DFT (PBE) gives half-Heusler titanium cobalt antimonide (-3% biaxial strain in the (111) plane) a calculated minimum direct band gap of 1.693 eV.